First-principles data

V2SbO6 (space group P42nm)
functional: HSE06
computed band gap: 1.6 eV